## cubic ZrN (Fm-3m, no. 225), random distribution of Cu on the Zr sublattice, 2.9 per 100 lattice sites, or 6% of the Zr sites
PBEsol results
d_min(Cu–Cu): 2.52 Å
d_min(Cu–Zr): 2.77 Å
d_min(Cu–N): 1.85 Å
d_min(Zr–Zr): 3.10 Å
d_min(Zr–N): 2.17 Å
d_min(N–N): 3.00 Å

## gas-phase dissociative electron attachment e⁻ + P(NEt2)2(OH) → P(NEt2)2 + OH⁻
ωB97M-V//ωB97X-D3(BJ) results
remark: not checked against measurements
thermodynamic threshold energy at 0 K: 2.46 eV

## amorphous Al2O3 on amorphous InGaZn4O7, O atom (bonded to 1 Ga at 1.89 Å and 3 Zn at 1.91 to 2.08 Å; 2.9 Å from the defect's centre; 3.8 Å into the amorphous InGaZn4O7 from the interface) at an O vacancy (charge 0; 1.0 Å into the amorphous InGaZn4O7 from the interface) in a stack
r2SCAN ΔSCF on HSE06 geometries results
remark: atoms' shifts narrowly missed their lab check; one small model of the interface; includes a wider rearrangement of the stack; atoms move off their sites
ΔBE (O 1s, same atom, with defect minus without): -0.04 eV

## C interstitial near the polar-face interfaces of SiO2 on 4H-SiC, model 3, 1.5 Å into the 4H-SiC from interface 1, the Si face, (0001), of 4H-SiC against SiO2, bonded to 2 C + 1 Si at charge +2, bonded to 1 C + 3 Si at charge -2, Fermi level at the VBM of 4H-SiC, against graphite
HSE06 results
remark: one site in one model; not checked against measurements
formation energy for a defect charge of +2: 3.01 eV
formation energy for a defect charge of 0: 4.60 eV

## monoclinic HfO2, Ir_i, charge 0, spin 1/2, about C1 symmetry, nucleus: O with 3 Hf at 2.13 to 2.22 Å and 1 Ir at 2.15 Å, 2.15 Å from the atom with the most spin
HSE06 results
remark: this charge is never the stable one
¹⁷O isotropic hyperfine coupling constant: -46.4 MHz
A_dip(¹⁷O) (A∥ = A_iso + 2A_dip): -21.7 MHz
C_Q(¹⁷O): -3.64 MHz
nuclear quadrupole coupling asymmetry η: 0.46
integrated spin magnetization in the atom's Voronoi volume: 0.127 electrons
l = 0 projected spin population in the atom's PAW sphere: 0.006 electrons

## In-Ga-Zn oxide (amorphous, 5:1:3 metal atomic ratio), O atom (bonded to 2 In, 1 Ga and 1 Zn; 2.94 Å from the defect) at interstitial H (charge -1; as a hydroxyl; nearest metals Zn at 2.5 Å, Zn at 2.8 Å, In at 2.8 Å, In at 2.8 Å and Zn at 2.8 Å)
r2SCAN results
remark: such values missed their lab check; a learned potential made the glass; it may ionize in a larger cell; metals trap two of the electrons, and in HSE06 such forms are almost never as stable as charge +1; includes a lasting rearrangement of the glass
electric quadrupole coupling constant C_Q of the O-17 nucleus: -2.06 MHz
asymmetry parameter of the nuclear quadrupole interaction: 0.65

## single gas-phase pair of neutral Lu and Ta atoms, lowest electronic state found, spin-unrestricted
scalar-relativistic ωB97M-V results
remark: unlike r2SCAN's
N_α − N_β at R = 0.45 Å: 2
N_α − N_β at R = 0.8 Å: 0.00
N_α − N_β at R = 1.4 Å: 2
N_α − N_β at R = 1.5 Å: 2
N_α − N_β at R = 1.6 Å: 2
N_α − N_β at R = 1.8 Å: 2

## bare (010) face of beta-Ga2O3, C atom (in C4F5; bonded to F and C, and to O of the surface) of reacted hexafluorobutadiene (split into F (on Ga) and C4F5 (on Ga and O)), coverage 0.73 per nm²
r2SCAN ΔSCF on r2SCAN+rVV10 geometries results
remark: not checked against measurements; the surface is metastable, as it has a lower form; other products may be lower; less sure, as electrons probably drifted into a level that the hole pulls down
C 1s CLS vs. the C site with 2 F and one C as bonded neighbors in gas-phase C4F6: -0.79 eV
relaxation contribution to the C 1s chemical shift, referenced to carbon bonded to 2 F and one C in the free C4F6 molecule: -1.52 eV

## α-Al2O3 (R-3c, no. 167), La_Al–O_i, charge +2, spin 1, about C1 symmetry, nucleus: O with 3 Al at 1.85 to 1.95 Å and 1 La at 2.54 Å, 6.03 Å from the atom with the most spin
DD-PBE0 on HSE06 geometries results
¹⁷O isotropic hyperfine coupling constant: -7.54 MHz
A_dip(¹⁷O) (A∥ = A_iso + 2A_dip): -4.11 MHz
C_Q(¹⁷O): 2.50 MHz
integrated spin magnetization in the atom's Voronoi volume: 0.049 electrons

## beta-SiC, Ga_Si, 3C polytype, charge 0, spin 1/2, about C3v symmetry, nucleus: Ga with 4 C at 1.98 to 2.11 Å, part of the defect, 2.11 Å from the atom with the most spin
HSE06 results
e²qQ/h for ⁶⁹Ga: 46.9 MHz
nuclear quadrupole coupling asymmetry η: 0.00
integrated spin magnetization in the atom's Voronoi volume: 0.039 electrons
l = 0 projected spin population in the atom's PAW sphere: -0.007 electrons
N_p↑ − N_p↓ in the atom's PAW sphere: 0.039 electrons
d-projected spin magnetization within the atom's PAW sphere: 0.016 electrons

## reconstructed clean m-ZrO2(001) surface, recoil ejection of Zr from the surface, kick along the outward normal to the Zr atom, which has 5 Zr-O bonds to the surface and lies 0.92 Å below the highest atom, 1.07 nm² cell at 0 K, one trajectory after a recoil of 12.57 eV, the departing fragment being the kicked atoms with any ligands that hung on them, less any that have broken away
r2SCAN molecular dynamics results
remark: may be off, as the trajectory didn't conserve energy well
magnetic moment within the departing fragment's atomic spheres at 10.17 fs: 0.00 μB
magnetic moment within the departing fragment's atomic spheres at 22.06 fs: 0.00 μB
magnetic moment within the departing fragment's atomic spheres at 35.79 fs: 0.00 μB
magnetic moment within the departing fragment's atomic spheres at 48.92 fs: 0.00 μB
magnetic moment within the departing fragment's atomic spheres at 66.3 fs: 0.00 μB
magnetic moment within the departing fragment's atomic spheres at 86.32 fs: 0.00 μB

## clean Si0.5Ge0.5(100)-p(2×2) with asymmetric dimers after uptake of 3.3 H/nm², reaction 1/2 H2(g) → H(surface), 1.23 nm² cell
r2SCAN+rVV10 results
remark: this method missed its lab check on metals; one random arrangement of the alloy
ΔE_r averaged over coverage from 0 to this value: -0.83 eV
average ΔE of reaction over the coverage range from 1.6 per nm² to the present coverage: -0.85 eV

## intergranular diffusion of Cl along the Σ9 (221)[1-10] symmetric tilt boundary in bcc Mo
PBEsol results
remark: the same calculation in r2SCAN missed its lab check
ΔE_seg (reference: most stable solute site in bulk Mo, negative = segregation favored): -2.07 eV

## quartz (SiO2) (P3_221, no. 154), C_Si–S_O, charge +1, spin 1/2, about C1 symmetry, nucleus: O with 2 Si at 1.61 Å, 3.15 Å from the atom with the most spin
r2SCAN on HSE06 geometries results
remark: in a test radical the isotropic part was over 25% off the all-electron value
¹⁷O isotropic hyperfine coupling constant: -3.89 MHz
A_dip(¹⁷O) (A∥ = A_iso + 2A_dip): -1.54 MHz

## bare Ir(111), surface Ir atom (bonded to 9 Ir, and to Ru of the adsorbate; level with the adsorbate-free surface's top heavy atom; one of 3 alike) beside intact adsorbed RuCp2, coverage 0.98 per nm²
r2SCAN+rVV10 results
remark: partly dissociated, with a bond stretched by over 18%; at best metastable, as a reacted form is lower
d_min(Ir–Ir): 2.66 Å
longest Ir–Ir bond: 2.81 Å
surface–adsorbate Ir–Ru bond length: 2.55 Å

## orthorhombic LuSi (Cmcm, no. 63), off-center Cl_Lu
r2SCAN + defect scattering theory results
remark: not checked against measurements; another form may be the real one
Tr(Δρ_0)/(3c) (c → 0): 72.3 μΩ cm per at.%
Δρ_0,a/c in the dilute limit: 121 μΩ cm per at.%
specific residual resistivity along the b axis (dilute limit): 78.7 μΩ cm per at.%
out-of-plane (c-axis) residual resistivity per at.%, dilute limit: 17.5 μΩ cm per at.%

## trisilylamine adsorbed on bare β-Si3N4(0001), coverage 0.67 per nm², intact
r2SCAN+rVV10 results
remark: the surface is metastable, as it has a lower form; at best metastable, as a reacted form is lower in r2SCAN+rVV10
Q_Bader(adsorbate), net: -0.06 e
vacuum-level change caused by the adsorbate: -0.99 eV

## wurtzite AlN (P63mc), Si on Al's site next to a vacancy of Al, charge +1, spin 3/2, about C1 symmetry, nucleus: Al with 4 N at 1.87 to 1.89 Å, 1.87 Å from the atom with the most spin
HSE06 results
remark: the ground state is unsure
integrated spin magnetization in the atom's Voronoi volume: 0.002 electrons
l = 0 projected spin population in the atom's PAW sphere: -0.003 electrons
N_p↑ − N_p↓ in the atom's PAW sphere: -0.005 electrons
d-projected spin magnetization within the atom's PAW sphere: 0.005 electrons

## regular bond between Si and O near the interface of nitrided SiO2/Si(001), 0.9 Å into the amorphous SiO2 from interface 1, total charge 0, reaction: among the atoms of Si-O + HF, a step that breaks F-H and forms Si-F and O-H
HSE06 results
remark: one path at one site in one model; a more direct path may be much lower; not checked against measurements
forward reaction barrier: 1.69 eV
E_a,rev: 0.60 eV

## hexagonal Hf (11-20) surface (P6_3/mmc, no. 194), 16.0 Å slab, relaxed in the 1×1 cell, cut between atomic planes 1.60 Å apart
r2SCAN results
remark: r2SCAN probably overstates the clean faces' magnetism
WF: 3.09 eV
experimental value: Hf (cubic, Im-3m): work function = 3.53 eV (high-temperature phase, wire heated in vacuum, thermionic emission)

## MoO2Br2 adsorbed on Si-terminated Mo3Si(110) precovered with 7.4 Cl per nm², 1.35 nm² cell
r2SCAN+rVV10//rev-vdW-DF2 results
remark: the same calculation in rev-vdW-DF2 missed its lab check on clean surfaces; the layer rearranges into a higher form than its reference, and a lower one may exist; it may split as it lands; it binds differently on the clean surface
change in adsorption energy relative to the clean surface (positive = weaker binding): 2.13 eV

## adsorbate-free GaN(10-10), band of the Ga-N stretch of N bonded to two C and Ga (mixed with the antisymmetric Ga-N stretch of N bonded to three Ga and Si; one mode per cell) at the reacting site after the step SiMe3(NMe2) → SiMe3* + NMe2*, 1.0 nm² cell
rev-vdW-DF2 results
remark: not checked against measurements; the product may have lower forms
IR band intensity per simulation cell (electric field along the surface normal): 0.7 km/mol

## amorphous indium zinc oxide with an atomic In:Zn ratio of 1:5, Zn atom (bonded to 4 O; 2.93 Å from the defect) at interstitial H (charge +1; as a hydroxyl; nearest metals Zn at 2.2 Å, Zn at 2.4 Å, Zn at 2.6 Å, Zn at 2.7 Å and In at 2.8 Å)
r2SCAN results
remark: not checked against measurements; a learned potential made the glass; without the cell's charged background, about 0.2 eV higher per unit of positive charge; with the core hole its sign may differ
Zn 1s XPS binding energy shift (initial-state approximation) referenced to the mean of all Zn sites in the defect-free film: -0.17 eV
ΔE_B(Zn 1s, initial state) with respect to the same site in the defect-free cell: -0.11 eV

## reaction SiH3N(CH3)2* → N(CH3)2* + SiH3* on Ni-terminated δ-Ni2Si(100) (axes b < a < c) precovered with 13.4 Si per nm², 1.05 nm² cell
harmonic transition-state theory on rev-vdW-DF2 results
remark: this method missed its lab check on clean surfaces' barriers; the surface itself rearranges; may be too fast, as any rise to the separated fragments isn't counted
log10 of the forward rate coefficient in s⁻¹ at 200 °C: 7.5
log10 of the forward rate coefficient in s⁻¹ at 300 °C: 8.4
log10 of the forward rate coefficient in s⁻¹ at 400 °C: 9.0
log10 of the fraction of gas-phase collisions with the surface that lead to reaction at 300 °C: -1.7

## water-induced Si–F bond rupture facilitated by H3PO4 in Si(OSiH3)3–F (a cluster mimicking fluorinated SiO2) under aqueous conditions, 3 further explicit waters, etchant at 1 mol/L, associative path
PBE0-D3(BJ)/SMD//B3LYP-D4 results
remark: this method missed its lab check
ΔG(separated reactants → adduct Int2) at 25 °C: 53.1 kJ/mol

## hexagonal La2O3, Ge_La–N_O, in its lowest form at each charge
DD-r2SCAN results
remark: not checked against measurements
relaxation volume in charge state 0: -1.4 Å3
slope of the defect formation energy versus biaxial strain in the (001) plane (tensile positive) for charge state 0: 181 meV/%
dE_f/dε (uniaxial stress ∥ [100], tensile ε > 0, q = 0): 35 meV/%

## orthorhombic ZrSi2 (Cmcm, no. 63), randomly located nitrogen interstitial defects (N_i), 5.9 per 100 lattice sites, atoms at rest, averaged over directions
PBEsol + Kubo-Greenwood results
remark: not checked against measurements; the interstitials may not be on their most stable site
residual resistivity ρ_0: 116 micro-ohm cm
ρ_res/c (c = defect concentration): 20 μΩ cm per % of sites

## amorphous gallium zinc oxide with an atomic Ga:Zn ratio of 1:5, Zn atom (bonded to 4 O; 2.92 Å from the defect) at interstitial H (charge -1; as a hydroxyl; nearest metals Zn at 2.5 Å, Zn at 2.6 Å, Zn at 2.7 Å, Zn at 2.8 Å and Zn at 2.9 Å)
HSE06 on r2SCAN geometries results
remark: such values missed their lab check; a learned potential made the glass; metals trap two of the electrons, and in HSE06 such forms are almost never as stable as charge +1; includes a lasting rearrangement of the glass
nuclear quadrupole coupling constant C_Q of ⁶⁷Zn: 16.5 MHz

## polar orthorhombic (Pca21) Hf0.5Zr0.5O2 with Be on 3.12% of the cation sites and compensating vacancies on 1.56% of the O sites, (001) film at 0% biaxial strain, one quasi-random Zr16Hf15BeO63 cell, uniform polarization reversal with the polar and spacer layers swapping roles
LDA results
remark: not checked against measurements
transition-state energy for polarization switching, relative to the initial polar state: 45.4 meV per formula unit
energy of the switched state relative to the initial state, with the dopant sites unchanged: 6.0 meV per formula unit
P_sp (half the switching charge along c): 49.9 μC cm⁻²

## amorphous gallium zinc oxide with an atomic Ga:Zn ratio of 5:1, O atom (bonded to 2 Ga and 1 Zn; 3.74 Å from the defect) at interstitial H (charge -1; as a hydroxyl; nearest metals Zn at 2.2 Å, Ga at 2.6 Å, Ga at 2.7 Å, Ga at 2.8 Å and Ga at 2.9 Å)
r2SCAN results
remark: such values missed their lab check; a learned potential made the glass; metals trap two of the electrons; includes a lasting rearrangement of the glass
electric quadrupole coupling constant C_Q of the O-17 nucleus: -4.15 MHz
asymmetry parameter of the nuclear quadrupole interaction: 0.83

## gaseous OsC8H7O2 in the saturated vapor over solid Os2(C5H4Me)2(CO)4, molecular crystal, space group P21/c, 2 formula units per primitive cell, hypothetical packing copied from the Ru analogue
rev-vdW-DF2 results
remark: this method missed its lab check on differences between like compounds; melting and decomposition are ignored; this method overstates metal-organics' vapor pressures, on average over tenfold; this functional's sublimation energies depend on the pseudopotentials
y_i at T_sat(1 Torr): 1.9e-07

## tetragonal (P42/nmc) Hf0.5Zr0.5O2 with Al on 6.25% of the cation sites, Gd on 6.25% of the cation sites and compensating vacancies on 3.12% of the O sites, stress-free, one quasi-random Hf14Zr14Al2Gd2O62 cell
r2SCAN results
remark: the same calculation in r2SCAN+rVV10 missed its lab check; the tetragonal cell is distorted, and is tetragonal only on average
energy relative to the polar orthorhombic Pca2_1 phase: -55.2 meV per formula unit